Computed values

## TaS2, sheet, -0.8% biaxial strain in its plane
GGA-PBEsol results
mean distance to the nearest neighbour: 2.452 Å
height between the outermost atoms: 3.130 Å
shortest distance from Ta to its first shell of neighbours: 2.452 Å
longest distance from Ta to its first shell of neighbours: 2.452 Å

## HfTa3Si4 (Pmma), at 6 GPa
PW91 results
density of states within about 0.4 eV of the Fermi level: 0.393 states/eV per atom